tetragonal PtScMg in I4mm, no. 107, on the lattice of MgScNi
functional: optPBE-vdW
remark: without LO-TO splitting
highest zone-center phonon frequency: 306 cm-1

orthorhombic Cs3Br2Cl in Cmcm, no. 63
functional: DFT-r2SCAN
remark: without LO-TO splitting
highest zone-center phonon frequency: 112 cm-1

SrZnC2O6 in R-3
functional: r2SCAN+D3(BJ)
remark: without LO-TO splitting
highest zone-center phonon frequency: 1426 cm-1

orthorhombic ordered Cs0.5Na0.5S in Imm2, no. 44
functional: DFT-PBEsol
remark: without LO-TO splitting
highest zone-center phonon frequency: 477 cm-1

rhombohedral BaRbF3 in R3c, no. 161
functional: PBE0+SOC
remark: without LO-TO splitting
highest zone-center phonon frequency: 356 cm-1

In4AlP4Sb in Imm2, -0.75% uniaxial strain along [010]
functional: DFT-HSE06
remark: without LO-TO splitting
highest zone-center phonon frequency: 403 cm-1

cubic AuSr2P in Fm-3m, no. 225
functional: DFT-PBEsol
remark: without LO-TO splitting
highest zone-center phonon frequency: 156 cm-1

tetragonal CrNbN in P4/nmm, no. 129
functional: DFT-HSE06
remark: without LO-TO splitting
highest zone-center phonon frequency: 595 cm-1